DFT results

Q: What does r2SCAN+rVV10//rev-vdW-DF2 give for the reaction 1/2 [RhCl(PF3)2]2(g) + 1/6 SiH4(g) → Rh(s) + 2 PF3(g) + 1/6 SiCl2(g) + 2/3 HCl(g) (remark: this method missed its lab check, putting depositions too far uphill)?
A: The reaction free energy at 200 °C with each gas at 1 bar is -0.17 eV.

Task: estimate the B3LYP-D4/C-PCM result for the second transition state in the aqueous oxidation of the Si-H bond of SiF3-H by ClO⁻ (3 further explicit waters, etchant at 1 mol/L, multistep oxidation; at this point: Si-O forms).
Answer: d(Si–H) for the bond to the leaving group 1.480 Å, magnitude of the imaginary vibrational frequency 53 cm⁻¹, length of the partially formed Si-O bond 2.813 Å and angle of the bond being formed to the leaving-group bond 73 degrees

Q: What does r2SCAN give for C diffusion along the Σ5 (210)[001] symmetric tilt grain boundary in fcc Ag (remark: this method missed its lab check)?
A: The sum of migration energy along [001] and any defect formation energy is 0.31 eV, the sum of migration energy along [1-20] and any defect formation energy is 0.41 eV, the activation energy difference relative to bulk diffusion, along the easiest direction is -0.53 eV and the activation energy of the triple product sδD_gb minus that of bulk diffusion (easiest direction) is -0.87 eV.

Task: estimate the PBEsol result for PtAl2 (Fm-3m) (fluorite-type structure, in shear on (001) along [100], other stresses relaxed) (remark: past the first instability in r2SCAN).
Answer: Cauchy shear stress at 8.8% shear strain 3.02 GPa

Q: What does HSE06 give for Ge on Mo's site in 2H-MoS2 (P63/mmc)?
A: The (-/2-) charge transition level below the CBM is 0.52 eV.

Task: estimate the r2SCAN on r2SCAN+rVV10 geometries result for a surface Mo atom (bonded to 10 Mo, and to N of the adsorbate; 0.2 Å above the adsorbate-free surface's top heavy atom) beside intact adsorbed HfCp(NMe2)3 on clean Mo(110) (adsorbate coverage of 0.89 per nm²) (remark: partly dissociated, with a bond stretched by over 18%).
Answer: ground-state QTAIM charge of Mo 0.21 e and Bader charge on core-ionised Mo, counting the hole's positive charge -0.25 e

Q: What does LAK on r2SCAN geometries give for a Zn atom (with a share of the trapped electrons; neighbours O at 1.90, 1.97 and 2.20 Å; nearest metal Zn at 2.37 Å; 2.38 Å from the defect) at interstitial H (charge -1; as a hydroxyl; nearest metals Zn at 2.4 Å, Zn at 2.4 Å, Ga at 2.5 Å, Zn at 2.9 Å and Zn at 3.1 Å) in amorphous GaZnO_x (Ga/Zn = 1/2) (remark: such values missed their lab check; a learned potential made the glass; metals trap two of the electrons, and in HSE06 such forms are almost never as stable as charge +1; includes a lasting rearrangement of the glass)?
A: The ⁶⁷Zn NQCC (C_Q) is 24.6 MHz and the asymmetry parameter η of the electric field gradient tensor is 0.83.

Q: What does r2SCAN give for an O atom (neighbours Ga at 1.81 Å (which has 5 O), Ga at 1.83 Å (3 O), In at 2.17 Å (5 O); 3.46 Å from the defect) at an O vacancy holding one H (charge -1; as H on metal; the missing O was bonded to 3 Ga; nearest metals Ga at 1.7 Å, Ga at 2.0 Å, Ga at 2.2 Å, Ga at 3.0 Å and Zn at 3.3 Å) in amorphous InGaZnO4 generated with a cooling rate of 3 K/ps (remark: not checked against measurements; a learned potential made the glass; metals trap two of the electrons, and in HSE06 such forms are almost never as stable as charge +1; without the cell's charged background, about 0.2 eV higher per unit of positive charge; with the core hole its sign may differ)?
A: The O 1s XPS binding energy shift (initial-state approximation) referenced to the mean of all O sites in the defect-free film is -0.31 eV and the ΔE_B(O 1s, initial state) with respect to the same site in the defect-free cell is -0.52 eV.

Task: estimate the r2SCAN result for an extra Pt atom in amorphous Ta4N (relaxed from the largest voids, mean over sites) (remark: a learned potential made the glass).
Answer: Bader charge of Pt at its equilibrium site -1.94 e, volume assigned to platinum at rest by Bader partitioning of the charge density 21.8 Å^3, local moment on the Pt atom at its resting site 0 μB and shortest interatomic distance from Pt after relaxation 2.56 Å

Task: estimate the HISS result for an interfacial N dangling bond backed by two Si and one Ga, with F added, in Si3N4 on the polar faces of GaN (GaN(0001)/a-Si3N4, Ga face, interface 1, distance 1.3 Å into a-Si3N4) (remark: one site in one model; a lower structure may be missing; the passivant also bonds to other atoms; the passivant doesn't stay bonded at the defect; the defect moves or rebonds away from this site; the same calculation in HSE06 missed its lab check).
Answer: 0/-1 CTL relative to the GaN VBM 1.11 eV

Q: What does ωB97X-D3(BJ) give for the reactant complex of the gas-phase abstraction Al(C2H5)3 + H → Al(CH3CH)(C2H5)2 + H2 (doublet)?
A: The entropy minus the summed entropies of the isolated reactants, all at 1 bar and 298 K is -81.4 J/(mol K), the Al–H distance for the extra bond between the two reactants is 1.60 Å, the Al-H Mayer bond order (extra bond between the reactants) is 0.96, the net charge of the first reactant fragment from Hirshfeld population analysis is 0.19 e and the net unpaired spin population on the atoms from the first reactant is 0.98.

Task: estimate the HSE06-D3(BJ)//r2SCAN+rVV10 with a ωB97M-V cluster correction result for the etch step (*Ge)2(*GeI)GeI + H2O(g) + H2O(g) → (*Ge)2(*GeI)Ge(OH) + HI(g) + H2O(g) (H2O replacing I, with a second H2O as the proton's relay) on (2×1) Ge(100) with I on every dimer atom, one each (surface area of 1.28 nm² per cell) (remark: r2SCAN+rVV10 missed its lab check on barriers; the saddle covers only part of the step).
Answer: E(TS) − E(adsorbed state) 1.11 eV, relative energy of the transition state, with the separated reactants as zero 0.51 eV, activation energy of the reverse reaction, measured from an intermediate 0.59 eV and overall barrier including desorption (largest rise from any state to a later one) 1.44 eV

Task: estimate the r2SCAN result for Al on Si's site next to As on Si's site in 4H-SiC (P63mc) (4H polytype, charge 0, on the Si site with 4 C at 1.89 to 1.90 Å and the Si site with 4 C at 1.88 to 1.89 Å) (remark: such values missed their lab check).
Answer: ΔE_B(Si 2p) w.r.t. perfect bulk (initial-state approx., 1 atom, 3.9 Å from defect center) -0.17 eV, initial-state chemical shift of the Si 2p binding energy with respect to the defect-free host, averaged over 2 atoms located 4.1 Å from the center of the defect -0.19 eV, initial-state chemical shift of the Si 2p binding energy with respect to the defect-free host, averaged over 2 atoms located 4.4 Å from the center of the defect -0.21 eV and ΔE_B(C 1s) w.r.t. perfect bulk (initial-state approx., 1 atom, 4.5 Å from defect center) 0.20 eV

Q: What does r2SCAN give for the La-F pair (La(Hf)–F(O)) in HfO4Zr (Pc) (polar orthorhombic phase, Hf and Zr in alternate (001) planes, charge -2, on the O site with 2 Zr at 2.04 to 2.16 Å and 1 Hf at 2.13 Å, atom: O with 2 Zr at 2.06 to 2.29 Å, 1 Hf at 2.18 Å and 1 La at 2.30 Å, 2.3 Å from the defect)?
A: The O Bader charge q (ground state) is -1.32 e and the change in O Bader charge relative to the perfect crystal is 0.02 e.

Task: estimate the HISS result for a vacancy of Ga next to interstitial F in wurtzite GaN (P63mc) (net spin 1 μB at charge +1 and 2 μB at charge 0) (remark: the spin is unsure; may be a broken-symmetry spin state; the same atoms are lower as another defect).
Answer: generalised configuration coordinate offset ΔQ between the +1 and 0 charge states 2.03 amu^½ Å and largest shift in atomic position between the relaxed +1 and 0 charge states 0.20 Å

Task: estimate the r2SCAN result for a suspended 2 nm diameter [110]-oriented nanowire of Si2W (I4/mmm) (periodic W36Si70 cell of 106 atoms, current parallel to the wire, at 300 K) (remark: not checked against measurements).
Answer: ballistic conductance at -0.2 eV relative to the Fermi level 7.22 G₀, ballistic conductance at -0.1 eV relative to the Fermi level 6.92 G₀, ballistic conductance at +0.1 eV relative to the Fermi level 11.2 G₀ and ballistic conductance at +0.2 eV relative to the Fermi level 11.6 G₀

Q: What does r2SCAN ΔSCF on HSE06 geometries give for a Si atom (bonded to 3 O at 1.63 to 1.64 Å and 1 N at 1.72 Å; bonded to the added O; 2.7 Å into the amorphous Si4O5N2 from the interface) at an N dangling bond (backed by two Si) with O in place of the N (charge 0; 3.6 Å into the amorphous Si4O5N2 from the interface) in a stack of Si(001)–Si4O5N2 interface (remark: atoms' shifts narrowly missed their lab check; one small model of the interface; the frozen core made Si's shifts 12% too large in test molecules; includes this model's interface dipole)?
A: The Si 2p CLS vs. the average BE inside defect-free Si is 3.50 eV.

Task: estimate the r2SCAN result for a Ga atom occupying a Ti lattice site (Ga(Ti)) in Si3Ti5 (P63/mcm) (most stable of the symmetry-inequivalent sites) (remark: not checked against measurements).
Answer: solution energy of Ga relative to bulk Ga and bulk Ti 1.82 eV

Q: What does PBEsol give for the band of the antisymmetric C-H stretch of CH3 bonded to Si (6 modes per cell) at the reacting site before the step O-SiMe3* + Al2Me6 → O-Al2Me5* + SiMe4 (earlier: SiMe3(NMe2) binds at O-H and loses NMe2 as HNMe2) on α-cristobalite SiO2(101) with 4.9 single silanols per nm² (1.6 nm² cell) (remark: such values missed their lab check in r2SCAN+rVV10)?
A: The mean harmonic wavenumber weighted by IR intensity is 3036 cm⁻¹.

Task: estimate the r2SCAN result for O migration by the interstitial mechanism in Ti2AlN (P63/mmc) (at the highest saddle for diffusion in three dimensions, O next to 6 Ti, host N displaced off the lattice sites).
Answer: minimum O-Ti distance 2.03 Å and d(O–V_N) with the vacancy at the nearest ideal N site 0.11 Å

Task: estimate the r2SCAN+rVV10 result for a C atom (in CO; bonded to O, and to O of the surface) of reacted Cr(CO)6 (split into C4CrO4 (on Ir), CO2 (with O from the slab, with no bond to the surface) and CO (on Ir)) on Ir(111)-(2×2) with 0.25 ML of O in fcc sites (adsorbate coverage of 0.98 per nm²) (remark: other products may be lower).
Answer: internuclear distance of the carbon-oxygen bond 1.17 Å, C–O bond length to the surface 1.16 Å and height z (z = 0 at the top heavy atom of the adsorbate-free surface) 2.0 Å

Q: What does ωB97M-V/SMD//B3LYP-D4 give for the solution-phase oxidation by HO2⁻ of the Si–Ge linkage in Si(OH)3–Ge(SiH3)3 (a cluster mimicking SiGe, with water as solvent) (3 additional explicit water molecules, 1 M etchant, stepwise oxidation) (remark: this method missed its lab check)?
A: The electronic energy of the product complex relative to the isolated reactants is -522.2 kJ mol⁻¹.

Task: estimate the r2SCAN+rVV10 on r2SCAN geometries result for molybdenum interstitial in amorphous Zn2SiO4 (charge q = 0, average of all cells) (remark: not checked against measurements; a learned potential made the glass; charge or spin leaves the guest in some cells; a saddle is unconfirmed; a lower path may be missing).
Answer: migration barrier over 10 Å from the lowest-energy site 2.94 eV

Q: What does RPBE//rev-vdW-DF2 give for SiH3CH3 adsorbed on the Co/Si-terminated (100) surface of CoSi precovered with Co at 20.5 nm⁻² (in-plane cell area 1.17 nm²) (remark: the same calculation in rev-vdW-DF2 missed its lab check on clean surfaces; a pose with a barely broken bond is lower; an adsorbed state may be short-lived; it may split as it lands)?
A: The adsorption energy E_ads (negative = bound) is -0.94 eV.